First-principles data

| compound | symmetry | method | volume per atom [A^3/atom] |
|---|---|---|---|
| CaMn2SnO6 | R3, no. 146 | r2SCAN+U | 11.6 |
| Ba3As2O6 | P-1, no. 2 | r²SCAN | 18.9 |
| Cs3Mg2H7 | P21/m, no. 11 | r²SCAN | 18.9 |
| Li5InCl8 | Cmmm, no. 65 | r²SCAN | 19.9 |